{"formula": "non-crystalline Si2N2O with functional groups at areal densities of 1.7 nm⁻² (NH2), 3.4 nm⁻² (OH) and 3.4 nm⁻² (NH)", "case": "etch step (*N)(*O)2Si(NH2) + HF(g) + H2O(g) → (*N)(*O)2SiF + H2O(g) + NH3(g) (HF replacing NH2, with H2O as the proton's relay), at the Si that starts bonded to O at 1.63, O at 1.64, N at 1.71 and N at 1.72 Å, whose 1.71 Å bond breaks, 1.18 nm² cell", "xc": "RPBE//r2SCAN+rVV10", "remark": "not checked against measurements; one patch of a glass that a learned potential made; one site of one small amorphous model; the surface is metastable, as it has a lower form", "co-adsorption energy of both molecules before reaction (negative if bound) [eV]": -0.91}
{"formula": "H/Au(111) (single adatom)", "xc": "r2SCAN+rVV10", "distance to the nearest Au atom (at the easiest hop's saddle) [Å]": 1.80, "height above the clean surface's outermost atom (at the easiest hop's saddle) [Å]": 1.03, "Bader charge (at the easiest hop's saddle) [e]": -0.06, "magnitude of its Hirshfeld spin moment (at the easiest hop's saddle) [μB]": 0.00}
{"formula": "monoclinic hafnium oxide", "sg": "#14", "case": "In_{Hf}–Si_{Hf} complex, charge 0, spin 1/2, about C1 symmetry, nucleus: Hf with 7 O at 2.03 to 2.25 Å, 2.22 Å from the atom with the most spin", "xc": "r2SCAN on HSE06 geometries", "remark": "a lower, rearranged state exists; the isotropic part lacks core polarization", "isotropic ¹⁷⁷Hf hyperfine coupling a [MHz]": -19.7, "axial ¹⁷⁷Hf hyperfine coupling b (A∥ = a + 2b) [MHz]": 0.63}
{"formula": "HI adsorbed on Mo(110) precovered with 1.8 CH2CHCHCH2 per nm²", "case": "1.12 nm² cell", "xc": "r2SCAN+rVV10//rev-vdW-DF2", "remark": "the same calculation in rev-vdW-DF2 missed its lab check on clean surfaces; the layer has a lower arrangement that the search missed", "adsorption energy (negative if bound) [eV]": -0.93}
{"formula": "reaction Ti(N(CH3)2)2Cl2* + H* → Ti(N(CH3)2)Cl2* + HN(CH3)2* on Al-terminated γ-TiAl(110) precovered with 6.6 H per nm²", "case": "1.37 nm² cell", "xc": "optB88-vdW//rev-vdW-DF2", "remark": "the same calculation in rev-vdW-DF2 missed its lab check on clean surfaces' barriers; the layer rearranges into a lower form than its reference; the layer has a lower arrangement that the search missed; the barrier may be too low, as DFT didn't follow the whole path; DFT didn't follow the whole path", "activation barrier from the separately adsorbed reactants [eV]": 1.93}
{"formula": "amorphous In-Ga-Zn oxide (In:Ga:Zn = 1:3:6)", "case": "O atom (bonded to 2 Ga and 2 Zn; 2.59 Å from the defect) at an O vacancy holding one H (charge -1; as H on metal; the missing O was bonded to 1 Ga and 3 Zn; nearest metals Zn at 1.7 Å, Ga at 1.8 Å, Zn at 2.1 Å, Zn at 2.1 Å and Ga at 3.4 Å)", "xc": "r2SCAN", "remark": "not checked against measurements; a learned potential made the glass; it may ionize in a larger cell; metals trap two of the electrons, and in HSE06 such forms are almost never as stable as charge +1; without the cell's charged background, about 0.2 eV higher per unit of positive charge; with the core hole its sign may differ", "initial-state O 1s binding-energy shift (relative to its element's mean in the defect-free film) [eV]": 0.02, "initial-state O 1s binding-energy shift (relative to the same atom without the defect) [eV]": 0.07}
{"formula": "homogeneous gas reaction in which W(CH3)6 and BH3 swap ligands to yield WH(CH3)5 and BH2CH3", "xc": "ωB97M-V//ωB97X-D3(BJ) (ωB97X-V for some structures)", "remark": "not checked against measurements", "activation enthalpy at 298 K (from separated reactants, singlet path) [kJ/mol]": -7.4}
{"formula": "the aqueous cleavage of the Sc-N bond of ScF2(H2O)-NHSc(OH)2(H2O) (a cluster model of ScN) by HCl", "case": "3 further explicit waters, etchant at 1 mol/L, its parts already together, a path on which the metal first binds the new group", "xc": "ωB97M-V/C-PCM//B3LYP-D4", "remark": "this method missed its lab check; includes the metal's uptake of water; the metal may hold too few waters; forms with a further bridge, which can be much lower, were left out", "Gibbs energy of the reactant complex relative to the separated reactants (25 °C) [kJ/mol]": -156.0, "Gibbs energy of the first transition state relative to the separated reactants (Sc-Cl forms, 25 °C) [kJ/mol]": -139.6, "Gibbs energy of the intermediate relative to the separated reactants (with the bond whole and a new group other than water on the metal, 25 °C) [kJ/mol]": -176.3, "Gibbs energy of the second transition state relative to the separated reactants (Sc-N breaks and H transfer, 25 °C) [kJ/mol]": -113.9, "Gibbs energy of the product complex relative to the separated reactants (25 °C) [kJ/mol]": -227.6}
{"formula": "reaction of SiHI(CH3)2 with HI to form SiHI2CH3 and CH4 in the gas phase", "xc": "ωB97X-D3(BJ)", "activation entropy at 298 K and 1 bar (from separated reactants, singlet path) [J/(mol K)]": -146.8, "zero-point contribution to the activation enthalpy (from separated reactants, singlet path) [kJ/mol]": 8.5}
{"formula": "alpha-gallium nitride", "case": "P_{N}–V_{Ga} complex, net spin 0 μB at charge -1 and 1 μB at charge -2", "xc": "HISS", "remark": "the same atoms are lower as another defect", "mass-weighted displacement ΔQ between the charge states (-1/-2) [amu^½ Å]": 4.48, "largest displacement of an atom between the charge states (-1/-2) [Å]": 0.57}
{"formula": "diamond cubic Si", "sg": "Fd-3m", "case": "Se on Si's site next to interstitial F, in its lowest form at each charge", "xc": "HSE06", "relaxation volume (charge 0) [Å³]": 14.8, "slope of the formation energy with tensile biaxial strain in the (001) plane (charge 0, minimum over orientations) [meV/%]": -118, "slope of the formation energy with tensile biaxial strain in the (001) plane (charge 0, maximum over orientations) [meV/%]": -106, "slope of the formation energy with tensile strain under uniaxial stress along [110] (charge 0, minimum over orientations) [meV/%]": -113, "slope of the formation energy with tensile strain under uniaxial stress along [110] (charge 0, maximum over orientations) [meV/%]": 3}
{"formula": "thermal atomic layer deposition of ruthenium on Ru(10-15) from Ru(chd)(CO)3, O2 and H2 dosed in that order", "case": "doses: 10 Pa for 2 s then 100 Pa for 10 s then 100 Pa for 10 s, with 5 s purges, chd: 1,3-cyclohexadiene", "xc": "a mean-field microkinetic model on rev-vdW-DF2 (worse than guessing on published processes)", "remark": "this model missed its lab check; every site acts as a step edge in the model; the precursor already loosens a ligand as it lands; the model has no sink for the precursor's carbon, so any that stays limits growth; saturation is unsure, as dense layers rebuild the surface; no growth of Ru; that may be false, as this functional puts deposition too far uphill", "net Ru growth per cycle (100 °C) [atoms/nm²]": 0.019}